DFT results

formula, symmetry, functional, remark, calculated band gap E_g [eV]
Na₂DyPuO₆, R3, HSE06, 4f levels left out, 3.27